Computed values

- first transition state in the aqueous cleavage of the Si-N bond of Si(NH2)2(OH)-N(SiH3)2 (a cluster model of silicon nitride) by F⁻ with NH4⁺, 3 further explicit waters, etchant at 1 mol/L, its parts already together, associative path; at this point: Si-F forms: ωB97M-V/SMD//B3LYP-D4 Si-N Wiberg bond order (bond to the leaving group) 0.78, intrinsic atomic orbital charge on the central Si 1.79 e, intrinsic atomic orbital charge on the leaving N -1.32 e, Si-F Wiberg bond order (forming bond) 0.13
- Pd in place of one Co atom 4.3 Å below the Co/Si-terminated CoSi(100) surface: RPBE on rescaled rev-vdW-DF2 geometries (remark: the same calculation in rev-vdW-DF2 missed its lab check on pure metals; the clean slab may be magnetic) substitution energy (Pd taken from solid Pd, Co returned to ferromagnetic solid Co) 0.71 eV
- amorphous Ga-Zn mixed oxide with a molar Ga-to-Zn ratio of 2:1, Ga atom (bonded to 4 O; 3.61 Å from the defect) at an O vacancy holding one H (charge -1; as H on metal; the missing O was bonded to 2 Ga and 1 Zn; nearest metals Ga at 1.7 Å, Zn at 2.0 Å, Ga at 2.5 Å, Zn at 3.0 Å and Ga at 3.1 Å): HSE06 on r2SCAN geometries (remark: such values missed their lab check; a learned potential made the glass; metals trap two of the electrons; the sign means little, as η is near 1) quadrupole coupling C_Q of ⁷¹Ga 11.1 MHz
- OsAl (Pm3̄m), Br hopping between interstitial positions: PBEsol on rescaled r2SCAN geometries (remark: not checked against measurements; the small cell strains the interstitial, raising its energy; the small cell strains the saddle, raising its energy) migration barrier for diffusion in three dimensions (without zero-point energy) 1.03 eV, migration barrier for diffusion in three dimensions (with zero-point energy from r2SCAN) 1.02 eV